1. CaPd (space group Pnma, #62): r²SCAN unscreened Drude plasma frequency ħω_p 2.45 eV, lowest principal unscreened plasma frequency 2.32 eV, lowest plasmon energy ħω_pl 6.97 eV, plasmonic quality factor −ε1/ε2 at 633 nm 0.44, fraction of incident sunlight absorbed by an opaque specimen 42 %, VLT (10 nm film) 40 %
2. PmRhH6 (space group R-3m, #166): r²SCAN energy offset between the first and second valence bands 0.00 eV
3. YbBi2O4Cl (space group P4/mmm, #123): r²SCAN shifted to the HSE06 gap refractive index at 589 nm (E ⊥ c) 2.23, c-axis refractive index at 589 nm 2.15
4. wurtzite InBi: r²SCAN+rVV10 reflectivity at 450 nm 55 %, reflectivity at 550 nm 49 %, reflectivity at 633 nm 49 %, reflectivity at 650 nm 48 %
5. Sc6Mg5Sb (space group Cmmm, #65): r²SCAN size of the spin moment per scandium atom with spin-orbit interaction included 0.23 Bohr magnetons
6. Y4Co3Ni (space group Pmm2): r²SCAN formation energy -0.1 eV per atom
7. Nb12MoIn3 (space group Pmmm, #47): r²SCAN average Bader charge of Nb 0.29 e, average Bader charge of Mo -0.92 e, average Bader charge of In -0.85 e
8. ZrNbGe (space group Pnma, #62): r²SCAN Zr-site Vzz 1.65 ×10²¹ V/m², EFG asymmetry (Zr) 0.22, magnitude of the Zr quadrupole coupling constant 7.01 MHz, highest-frequency Zr NQR line 2.08 MHz, Nb-site Vzz -2.08 ×10²¹ V/m², EFG asymmetry (Nb) 0.12
9. Ag2HgGeSe2S2 (space group C2, #5): GW (G0W0 from r²SCAN) calculated Eg (direct) 1.07 eV, quasiparticle renormalization factor Z at the VBM 0.73, CBM quasiparticle weight Z 0.76, calculated SOC-corrected band gap 1.05 eV, calculated direct band gap with SOC 1.05 eV
10. Co7Ni2Ir (space group C2/m, #12): r²SCAN bulk resistivity times mean free path along the axis where the product is largest 9.99 ×10⁻¹⁶ Ω m², current spin polarization 47 %
11. MgAu7 (space group I4/mmm, #139): r²SCAN calculated SOC-corrected band gap 0.00 eV
12. BaSr3Mg (space group C2/m, #12): r²SCAN net magnetization 0.0 Bohr magnetons per atom
13. Mn2FeGa (space group Fm-3m, #225): r²SCAN reflectivity at 450 nm 46 %, reflectivity at 550 nm 51 %, reflectivity at 633 nm 53 %, reflectivity at 650 nm 54 %
14. BaH2Te2O8 (space group P21/c, #14): r²SCAN average Bader charge of Ba 1.73 e, average Bader charge of H 0.64 e, average Bader charge of Te 3.40 e, average Bader charge of O -1.23 e
15. Na2MgTeS4 (space group Imma, #74): r²SCAN shifted to the HSE06 gap static refractive index n(0) 2.91, optical dielectric constant 8.46, refractive index at a wavelength of 589 nm 3.48, optical birefringence (λ → ∞) 0.263, birefringence Δn at 589 nm 0.665, photon energy at which the direct absorption coefficient reaches 1 μm⁻¹ 1.74 eV
16. Ba2Si2Te5 (space group Pna21, #33): r²SCAN+rVV10 calculated band gap 1.6 eV